Simulation summary

r²SCAN+rVV10 with PBEsol's Born charges and ε∞ run on TiO2 anatase, (100) film at -2% biaxial strain, space group Imma, the ideal anatase cell's axes, single domain at 0 K and fixed strain (remark: this method missed its lab check) finished: average static dielectric constant = 47.2, static dielectric constant perpendicular to the film = 75.3, a-axis static dielectric constant = 75.3, static κ along the b axis = 41.5, c-axis static dielectric constant = 24.8
r²SCAN+rVV10 run on tetragonal HfO2:Ce (P42/nmc, Ce at 6.25% of cations), on a (111) polar-phase template at -3% epitaxial strain, in its own energetically favored orientation, one Hf30Ce2O64 quasirandom configuration (remark: this method missed its lab check; the tetragonal cell is distorted, and is tetragonal only on average) finished: one third of the trace of the static dielectric tensor at fixed strain = 20.0, static ε^S_33 in the film frame, fourfold axis at ~55° to the film normal = 16.7, smallest principal component of the clamped static dielectric tensor = 15.9, intermediate principal static κ at fixed strain = 18.9, maximum principal value of the clamped static dielectric tensor (constant strain) = 25.2